Computed values

r²SCAN+rVV10//rev-vdW-DF2 predicts that cyclo[BBB]* on Ru(10-15) (remark: the same calculation in rev-vdW-DF2 missed its lab check) has a formation energy referenced to gas-phase BH₃ and H₂ of -4.64 eV.